Crystal  System  Theory  Remark  Result
near-interface Si vacancy, SiO2 on relaxed (001) Si0.75Ge0.25  1.2 Å into the Si0.75Ge0.25 from interface 1, at a site bonded to 1 Ge + 1 O + 2 Si, Fermi level at the VBM of Si0.75Ge0.25, against Si  r²SCAN  one site in one model; includes a wider rearrangement of the stack; its rebonding leaves an atom further out short of a bond; not converged with the cell's size; not checked against measurements  formation energy of the -1 charge state 3.20 eV; formation energy of the -2 charge state 3.96 eV
CH3CCHC/Rh(100) adsorption system  -  RPBE//rev-vdW-DF2  the same calculation in rev-vdW-DF2 missed its lab check  formation energy w.r.t. CH4(g) + H2(g) 4.80 eV
Ti(N(CH3)2)3Cp adsorbed on Si-terminated C54-TiSi2(111) precovered with 3.3 N(CH3)2 per nm²  1.82 nm² cell  optB88-vdW//rev-vdW-DF2  the same calculation in rev-vdW-DF2 missed its lab check on clean surfaces  E_form vs. Ti(N(CH3)2)3Cp(g) -0.96 eV
hydrogen interstitial near the heterointerface of an amorphous La2O3 film on amorphous SiO2  d = 3.5 Å from interface 2 into a-SiO2, bonding: 1 O (q = +1), 1 Si (q = -1), E_F = VBM of a-La2O3, reference: molecular H2  r²SCAN  one site in one model; not converged with the cell's size; its depth differs with its charge; not checked against measurements  formation energy of the +1 charge state -2.16 eV; formation energy of the -1 charge state 2.63 eV
In on Hf's site near the interface of amorphous HfO2 on amorphous In3GaZn2O8  0.7 Å into the amorphous HfO2 from interface 2, at a site bonded to 8 O, Fermi level at the VBM of amorphous In3GaZn2O8, against tetragonal In and hcp Hf  HISS  one site in one model; includes a wider rearrangement of the stack; a hybrid's energy for a metal is a doubtful reference; not checked against measurements  formation energy of the +1 charge state 6.64 eV
CHOH on CH2CHCH2/Ir(211) at a precoverage of 1.8 CH2CHCH2/nm²  A = 1.09 nm²  optB88-vdW//rev-vdW-DF2  the same calculation in rev-vdW-DF2 missed its lab check on clean surfaces  ΔE_f (vs. CH4(g), H2O(g), H2(g)) 0.46 eV; change in adsorbate binding energy from the clean surface (positive = weakened, negative = strengthened) -0.01 eV
interstitial H in amorphous In-Ge oxide (In:Ge = 5:1)  mean over 3 sites with 1 In around the site, Fermi level at the conduction band minimum, against ½H2  HSE  a learned potential made the glass; not checked against measurements  DFE in charge state -1 (hydride only in charge state -1) 1.23 eV
Mo(PF3)4 adsorbed on Mo/N-terminated β-Mo2N(001)  -  RPBE//rev-vdW-DF2  the same calculation in rev-vdW-DF2 missed its lab check; some starts fell apart, so it may be short-lived  E_form using solid Mo and HF, PH3 and H2 gases as references -5.88 eV
CH3CHCCHCCHCH on Co/Si-terminated CoSi2(110)  -  rev-vdW-DF2  this method missed its lab check  formation energy w.r.t. CH4(g) + H2(g) 5.91 eV
Ni(PF3)2 on Al-terminated Ni2Al3(10-11)  -  r2SCAN+rVV10//rev-vdW-DF2  the same calculation in rev-vdW-DF2 missed its lab check  E_form using solid Ni and HF, PH3 and H2 gases as references -6.52 eV
SiH2I adsorbed on Si-terminated PtSi(011) (axes b < a < c) precovered with 3.8 CH3 per nm²  A = 1.58 nm²  rev-vdW-DF2  this method missed its lab check on clean surfaces  ΔE_f (vs. SiH4(g), HI(g), H2(g)) -1.79 eV; change in adsorbate binding energy from the clean surface (positive = weakened, negative = strengthened) 0.00 eV
O vacancy near the interface of HfO2/SiO2 on Si(001) (model 2)  3.1 Å into the amorphous HfO2 from interface 3, the second interface of SiO2 with HfO2, at a site bonded to 3 Hf, Fermi level at the VBM of Si, against O2 molecules  HSE  one site in one model; not checked against measurements  formation energy of the 0 charge state 5.89 eV
CH2CH2OH on CO/Ru(0001) at a precoverage of 9.8 CO/nm²  A = 1.02 nm²  r2SCAN+rVV10//rev-vdW-DF2  the same calculation in rev-vdW-DF2 missed its lab check on clean surfaces  ΔE_f (vs. CH4(g), H2O(g), H2(g)) 1.08 eV; change in adsorbate binding energy from the clean surface (positive = weakened, negative = strengthened) -0.09 eV
CHCHC adsorbed on the Al/Cu-terminated (101) surface of θ-CuAl2  -  rev-vdW-DF2  this method missed its lab check  formation energy w.r.t. CH4(g) + H2(g) 4.08 eV
hydrogen interstitial near the heterointerface of an amorphous ZrO2 film on amorphous Al2O3  d = 0.3 Å from interface 2 into a-Al2O3, bonding: 1 O (q = +1), 2 Zr (q = -1), E_F = VBM of a-ZrO2, reference: molecular H2  HISS  one site in one model; not checked against measurements  formation energy of the -1 charge state 4.71 eV
CHCHCHCHCCHCH adsorbed on the Al/Cu-terminated (001) surface of η2-CuAl, indexed with b < c < a  -  optB88-vdW//rev-vdW-DF2  the same calculation in rev-vdW-DF2 missed its lab check  formation energy w.r.t. CH4(g) + H2(g) 7.84 eV